| Compound | Space group | System | Method | Remark | Result |
|---|---|---|---|---|---|
| the gas-phase protolysis Ni(CH2CHCH2)Cp + HBr → Ni(CH2CHCH2)Br + CpH | - | - | transition-state theory with Eckart tunneling on ωB97M-V//ωB97X-D3(BJ) | this method missed its lab check on rates | high-pressure-limit log₁₀(reaction efficiency per collision) at 100 °C -11.8; high-pressure-limit log₁₀(reaction efficiency per collision) at 200 °C -10.3; high-pressure-limit log₁₀(reaction efficiency per collision) at 300 °C -9.2; high-pressure-limit log₁₀(reaction efficiency per collision) at 400 °C -8.4 |
| GeSi3 | P-4m2 | Mg on Si's site, an ordered alloy, on the 2g site with 2 Si + 2 Ge neighbours at a mean 2.38 Å | DD-RSH-CAM | this method missed its lab check | most positive stable charge state 0.00 e |
| reaction AlH2(dmap)* → AlH(dmap)* + H* on Al-terminated NiAl(100) | - | dmap: 1-dimethylamino-2-propoxide | harmonic transition-state theory on r2SCAN+rVV10//rev-vdW-DF2 | the same calculation in rev-vdW-DF2 missed its lab check on barriers | 200 °C forward rate constant, log10(k/s⁻¹) 7.2; 300 °C forward rate constant, log10(k/s⁻¹) 8.3; 400 °C forward rate constant, log10(k/s⁻¹) 9.1; log10 of the reverse reaction rate per site in s⁻¹ at unit coverages and 300 °C 9.5; log10 of the reactive sticking coefficient at 300 °C 0.0 |
| homogeneous gas-phase protolytic reaction between Al(NH$_2$)Cl$_2$ and NH$_3$ producing Al(NH$_2$)$_2$Cl and HCl | - | - | collision-limit rate theory on ωB97M-V//ωB97X-D3(BJ) | this method missed its lab check on rates; no saddle was found, and the real rate may be far lower; the pair may be trapped as a complex | upper limit to log10 of the reaction efficiency k/k$_{coll}$ at 100 °C (high-pressure limit) -9.2; upper limit to log10 of the reaction efficiency k/k$_{coll}$ at 200 °C (high-pressure limit) -7.3; upper limit to log10 of the reaction efficiency k/k$_{coll}$ at 300 °C (high-pressure limit) -6.0; upper limit to log10 of the reaction efficiency k/k$_{coll}$ at 400 °C (high-pressure limit) -5.1 |
| alpha-Al$_2$O$_3$ | - | Ge-on-Al substitution, M$_{tot}$ = 1 μ_B at q = -2, M$_{tot}$ = 0 μ_B at q = -3 | DD-r2SCAN | one charge is never the lowest (negative U); one vibration describes it poorly; such values missed their lab check | Huang–Rhys S of the final charge state -2 after a vertical transition at the geometry of charge state -3 38; energy of the effective phonon mode at charge -2, 1D configuration coordinate for the -2/-3 transition 38 meV; Huang–Rhys S of the final charge state -3 after a vertical transition at the geometry of charge state -2 39; energy of the effective phonon mode at charge -3, 1D configuration coordinate for the -2/-3 transition 41 meV; free-to-bound emission linewidth at 0 K (hole capture in charge state -3) 0.61 eV |
| (101)-oriented alpha-cristobalite SiO$_2$ with a silanol number of 4.9 OH/nm2 (all single silanols) | - | reaction Y-O-H* + Ti(OMe)4 → Y-O-Ti(OMe)3* + MeOH (next cycle's ligand exchange; following O-H* + YCp3 → O-Y(C5H5)2* + CpH and then O-Y(C5H5)2* + H2O → O-Y(C5H5)(OH)* + CpH and then O-Y(C5H5)(OH)* + H2O → O-Y(OH)2* + CpH; the grafted Y is bonded to three O and one OH of the surface), cell area 1.63 nm² | HSE06-D3(BJ)//r2SCAN+rVV10 | not checked against measurements; a surface group had already gained or lost an atom, unlike in the equation; the reference surface relaxed to a lower form; the starting fragment isn't quite the equation's | initial-state adsorption energy ΔE$_{ads}$ (negative if energetically favourable) -2.22 eV; reaction energy after byproduct desorption, relative to the separated reactants -1.08 eV; energy of reaction ΔE$_r$ at the most favourable site studied (reactants and products both separated) -1.16 eV; energy of the adsorbed products relative to the separated reactants, prior to desorption -1.55 eV; energy required to desorb the gaseous product 0.47 eV |
| (0001)-oriented wurtzite Al$_{0.67}$Sc$_{0.33}$N between shorted (110)-oriented molybdenum electrodes | - | 8 cation planes thick, ordered alloy with zigzag chains of the rarer cation, bcc Mo strained to fit the film, abrupt single-domain model, polarized from bottom to top, with one N moved from the film's outermost layer into the electrode at the bottom interface, one per 83 Å², neutral cell | r2SCAN+rVV10 | not checked against measurements | electrons transferred from defect to bottom-electrode atoms (Bader) -0.21; net electrons gained by the top electrode's host atoms from the defect (QTAIM) -0.02; Bader charge of the displaced N -1.34 e; penetration of the moved N beyond the electrode's first metal layer 1.06 Å |
| near-interface N_O in an a-Al$_2$O$_3$/a-InGa$_3$Zn$_2$O$_8$ stack | - | 5.2 Å into the amorphous Al2O3 from interface 1, at a site bonded to 4 Al, Fermi level at the VBM of amorphous InGa3Zn2O8, against N2 molecules and O2 molecules | HISS | one site in one model; not converged with the cell's size; not checked against measurements | formation energy, charge state +1 3.05 eV |
| MgZnO$_2$ | Pmc2$_1$ | N at an interstitial site, alloy with ordered site occupancies | r²SCAN | - | nitrogen Bader net charge at a total defect charge of +3 0.40 e; nitrogen Bader net charge at a total defect charge of +1 -0.22 e; nitrogen Bader net charge at a total defect charge of 0 -0.57 e; nitrogen Bader net charge at a total defect charge of -1 -1.09 e |
| single Mg atom adsorbed on a suspended 2H-MoSe$_2$ monolayer | - | - | r2SCAN+rVV10 | not checked against measurements | binding energy of the free neutral atom to the sheet (positive if bound) 0.43 eV |
| AuAl$_2$ | Fm$\bar{3}$m | freestanding nanowire (growth direction [110], diameter 0.47 nm), 4 atoms per unit cell, composition Al$_3$Au, T = 300 K, transport along the wire axis | RPBE on rescaled r2SCAN geometries | not checked against measurements; partly reconstructed from the ideal cut | ballistic conductance G$_b$ 2.96 G₀; area-specific ballistic conductance G$_{bal}$/A 1.31 ×10¹⁵ S/m²; bulk-normalized ballistic conductance per area 1.88; electrical conductivity normalized to the bulk value for the same constant relaxation time 1.62 |
| aqueous [Zn(C$_6$H$_{15}$NO$_3$)(H$_2$O)$_2$]²⁺ ion | - | distorted octahedral, singlet, ligand bound by 3 alcohol OH and 1 amine N, protonated at coordinated alcohol O ×3; ligand, in any protonation state: triethanolamine | ωB97M-V/SMD//B3LYP-D4 with no outer waters | - | energy of the highest occupied molecular orbital -10.072 eV; LUMO eigenvalue (state may have diffuse character) 0.339 eV; continuum solvation free energy ΔG$_{solv}$ -796.3 kJ/mol; total dipole moment (COM origin) 6.63 D |
| β-Si$_3$N$_4$(0001) terminated with 6.0 NH$_2$ and 6.0 NH groups per nm² | - | reaction N-H* + InCp → N-In* + CpH (first ligand exchange), cell area 1.50 nm² | HSE06-D3(BJ)//r2SCAN+rVV10 | - | calculated HOMO–LUMO gap of the thin slab before reaction (including surface states) 4.14 eV; slab HOMO energy vs. vacuum before reaction -4.87 eV; E$_{LUMO}$ − E$_{vac}$ of the slab before reaction -0.73 eV; calculated E$_{gap}$ (thin slab, incl. surface states, after reaction, any gas product removed) 3.88 eV; post-reaction HOMO level of the slab relative to E$_{vac}$ (any gaseous by-product removed) -5.08 eV; vacuum-referenced LUMO level of the slab after the step and desorption of any gaseous product -1.19 eV |
| amorphous In-Ga-O with In:Ga = 3:1 | - | In atom (bonded to 5 O at 2.05 to 2.26 Å), quenched, defect-free, sample ID 8 | r2SCAN with semicore states | such values missed their lab check, which had only other elements; a learned potential made the glass | C_Q (e²qQ/h) of ¹¹⁵In -126 MHz |
| hydroxyl-covered monoclinic ZrO$_2$($\bar{1}$11) with a bridging OH density of 4.5 × 10¹⁴ cm⁻² | - | N atom (bonded to 2 C and Zr) of intact adsorbed ZrCp(NMe2)3, surface coverage 0.75 nm⁻² | r2SCAN+rVV10 | partly dissociated, with a bond stretched by over 18%; a bond of the surface opens | length of the N–C bond 1.45 Å; length of the N–Zr bond 2.13 Å; z coordinate relative to the highest non-hydrogen atom of the slab without adsorbate 3.4 Å |
| SiO$_2$ on (001) silicon (model 3) | - | O atom (bonded to 2 Si at 1.62 to 1.63 Å with an angle of 143°; 4.3 Å from the defect's centre; 0.6 Å into the amorphous SiO2 from the interface) at a Si vacancy with added 2 H (charge 0; 3.4 Å into the Si from the interface) in a stack | HSE06 ΔSCF | atoms' shifts narrowly missed their lab check; one small model of the interface | ΔBE (O 1s, same atom, with defect minus without) -0.02 eV |
| amorphous In-Zn-O with In:Zn = 5:1 | - | In atom (neighbours O at 2.13, 2.18, 2.18, 2.18, 2.19 and 2.29 Å; nearest metal In at 3.09 Å; 4.64 Å from the defect) at an O vacancy with one H 2.5 Å away (charge 0; as H on metal; the missing O was bonded to 3 In and 1 Zn; the metals nearest to the vacant site are In at 2.0 Å, In at 2.4 Å, In at 2.5 Å, In at 2.5 Å and Zn at 3.7 Å) | LAK on r2SCAN geometries | not checked against measurements; a learned potential made the glass; it may ionize in a larger cell; the isotropic part lacks core polarization; this form is never the stable one in HSE06 | isotropic hyperfine interaction with the indium-115 nucleus 55.3 MHz; ¹¹⁵In HFCC (smallest-magnitude principal component) 53.8 MHz; ¹¹⁵In hyperfine coupling tensor principal component (intermediate in magnitude) 54.5 MHz; ¹¹⁵In HFCC (largest-magnitude principal component) 57.5 MHz |
| the gas-phase ligand exchange SnH(CH3)3 + AlH3 → SnH2(CH3)2 + AlH2(CH3) | - | - | PW6B95-D3(BJ)//ωB97X-D3(BJ) | not checked against measurements | singlet TS enthalpy relative to isolated reactants (T = 298 K) 14.4 kJ/mol |
| TiSi2 | Cmcm | (100) surface, C49 structure, axes a < c < b, 15.9 Å slab, relaxed in the 1×1 cell, a cut that shares one atomic plane's atoms between the two sides, with 1 Ti and 1 Si per cell outermost on one side and 1 Ti and 3 Si per cell on the other, on the side cut with 1 Ti and 1 Si per cell outermost, for the Si atom 1.65 Å below the outermost atom | r²SCAN | r2SCAN probably overstates the clean faces' magnetism | atomic displacement along the outward surface normal from the bulk-truncated position 0.05 Å; displacement parallel to the surface from the ideal bulk site 0.05 Å; q$_{Bader}$ -0.54 e; d$_{min}$(Si-Si) 2.429 Å; local magnetic moment 0.01 μ_B |
| Ge(110) with a monolayer of H (one on each outermost Ge atom) | - | etch step (*Ge)(*GeH)GeF2 → the surface without it + GeF2(g) (GeF2 leaving; once the site has reacted with 1 HF), cell area 1.36 nm² | HSE06-D3(BJ)//r2SCAN+rVV10 with a ωB97M-V cluster correction | r2SCAN+rVV10 missed its lab check on desorption | reaction energy E$_{rxn}$ with the separated products as the final state 1.17 eV; E$_{des}$ of the gaseous product 0.41 eV |
| amorphous Ga-Zn oxide (Ga:Zn = 1:5) | - | O atom (bonded to 1 Ga and 2 Zn; 2.51 Å from the defect) at an O vacancy (charge +2; the missing O was bonded to 1 Ga and 3 Zn; nearest metals Zn at 2.0 Å, Zn at 2.4 Å, Zn at 2.6 Å, Ga at 2.6 Å and Zn at 3.0 Å) | LAK on r2SCAN geometries | such values missed their lab check; a learned potential made the glass | ¹⁷O QCC (C_Q) 3.15 MHz |
| gas-phase ligand-exchange reaction HfI$_4$ + Ga(CH$_3$)$_3$ → Hf(CH$_3$)I$_3$ + Ga(CH$_3$)$_2$I | - | - | collision-limit rate theory on CCSD(T)//ωB97X-D3(BJ) | not checked against measurements; no saddle was found, and the real rate may be far lower | log10 rate constant (upper bound, cm3 molecule-1 s-1, 100 °C, high-P limit) -11.3; log10 rate constant (upper bound, cm3 molecule-1 s-1, 200 °C, high-P limit) -10.6; log10 rate constant (upper bound, cm3 molecule-1 s-1, 300 °C, high-P limit) -10.1; log10 rate constant (upper bound, cm3 molecule-1 s-1, 400 °C, high-P limit) -9.9 |
| ZrSi2 | Cmcm | free-standing 1.32 nm diameter [001] nanowire, 30 atoms per repeat, as Zr10Si20 | PBEsol on rescaled r2SCAN geometries | not checked against measurements | energy per atom relative to the bulk crystal at 0 K 0.611 eV atom⁻¹; surface excess energy based on nominal area at 0 K 1.96 J m⁻² |
| Ge-H scission in the SiGe cluster model GeH(SiH$_3$)$_2$-H by H2O, assisted by H$_3$PO$_4$, in water | - | adduct-free direct pathway, 1 M etchant, 3 added explicit waters | ωB97M-V/SMD//B3LYP-D4 | this method missed its lab check; ωB97M-V's barriers for Ge and SiGe are far above those from measured etch rates | gas-phase electronic contribution to ΔG‡ at 25 °C 62.3 kJ/mol; ΔΔG‡_solv (continuum model, 25 °C) 34.2 kJ/mol; zero-point correction to the Gibbs free energy barrier at 25 °C -0.4 kJ/mol; thermal enthalpy term in the activation free energy at 25 °C 0.6 kJ/mol; −TΔ‡S (25 °C) 53.1 kJ/mol |